Simulation summary

The neutral Pt_Mn defect in MnPd2Pt in P4/mmm (supercell size: 32 atoms, reference: pure elements) was studied in DFT (r2SCAN) (remark: doubtful: it includes the strain energy of another functional's geometry), where its formation energy equals 1.6 eV.
The neutral Va_Se defect (site 3 of 3) in Pb3Se4Sn in Pmn21 (supercell size: 32 atoms, reference: pure elements) was studied in hybrid DFT (HSE06) (remark: doubtful: it includes the strain energy of another functional's geometry), where its formation energy equals 2.2 eV.
The neutral Va_Sc defect in GaNi2Sc in Fm-3m (supercell size: 32 atoms, reference: pure elements) was studied in MACE-MPA-0 (machine-learned potential), where its formation energy equals 2.6 eV.
Within DFT (LDA), the neutral Va_N defect (site 6 of 8) in ordered In0.25Al0.75N in Pm (supercell size: 32 atoms, reference: pure elements) (remark: doubtful: it includes the strain energy of another functional's geometry) is found to have a formation energy of 5.1 eV.
Within PET-OMat-S+D3(BJ) (machine-learned potential), the neutral Cu_i defect in CdK2Sn in Cmcm (supercell size: 32 atoms, reference: pure elements) is found to have a formation energy of 1.5 eV.
Within HSE06+D3(BJ), the neutral Cu_i defect in Hf2Te6Ti in R-3 (supercell size: 36 atoms, reference: pure elements) (remark: doubtful: it includes the strain energy of another functional's geometry) is found to have a formation energy of 0.3 eV.
Within BEEF-vdW, the neutral Va_W defect (site 3 of 8) in ordered W0.6875Mo0.3125 in Pm (32-atom simulation cell, W-rich chemical potentials) (remark: doubtful: it includes the strain energy of another functional's geometry) is found to have a formation energy of 3.3 eV.
The neutral Va_Al defect (site 4 of 5) in Al7SiSr2 in P-4m2 (supercell size: 40 atoms, reference: pure elements) was studied in DFT-PBEsol, where its formation energy equals 0.2 eV.
Within r2SCAN+SOC, the neutral Va_Nb defect (site 3 of 4) in ordered Ta0.25Nb0.75P in P1 (supercell size: 32 atoms, reference: pure elements) (remark: doubtful: it includes the strain energy of another functional's geometry) is found to have a formation energy of 4.8 eV.
Within r2SCAN+SOC, the neutral W_V defect in GeV6W in Pm-3 (supercell size: 32 atoms, reference: pure elements) (remark: doubtful: it includes the strain energy of another functional's geometry) is found to have a formation energy of 0.4 eV.
Within r2SCAN+rVV10, a neutral Ni vacancy (11-fold site) in HfNi6Si4 in P-6m2 (33-atom cell, from the pure elements) is found to have a formation energy of 1.8 eV.
A neutral Mg-on-Sr antisite in SrMgPd5P2 in P4/mmm (36-atom cell, from the pure elements) was studied in hybrid DFT (HSE06) (remark: doubtful: it includes the strain energy of another functional's geometry), where its formation energy equals 1.3 eV.
Within PBEsol+D3(BJ), the neutral Va_Cs defect in CsKS in P4/nmm (supercell size: 24 atoms, reference: pure elements) (remark: doubtful: it includes the strain energy of another functional's geometry) is found to have a formation energy of 3.2 eV.
Within r2SCAN+rVV10, the neutral Mo_S defect (site 6 of 7) in Mo3S7TeTi in P3m1 (supercell size: 36 atoms, reference: pure elements) is found to have a formation energy of 5.0 eV.
The neutral Va_Pb defect in CdPbSe2 in R3m (supercell size: 28 atoms, reference: pure elements) was studied in hybrid DFT (HSE06) (remark: doubtful: it includes the strain energy of another functional's geometry), where its formation energy equals 3.0 eV.
Within r2SCAN+SOC, the neutral C_i defect in Ir2Sn2Zn in P-3m1 (supercell size: 30 atoms, reference: pure elements) (remark: doubtful: it includes the strain energy of another functional's geometry) is found to have a formation energy of 2.8 eV.